Q: What does RPBE on r2SCAN geometries give for a vacancy of W in amorphous W39Si23N38 (mean over sites) (remark: not checked against measurements; a learned potential made the glass; sites were chosen for an easy hop of the host's atom)?
A: The barrier for a neighbouring W atom to hop in is 1.28 eV.

Q: What does RPBE on r2SCAN geometries give for W vacancy in amorphous Ru46W28N26 (mean value over the sites sampled) (remark: not checked against measurements; a learned potential made the glass; only 2 sites gave a value; sites were chosen for an easy hop of the host's atom)?
A: The barrier for a neighbouring W atom to hop in is 1.31 eV.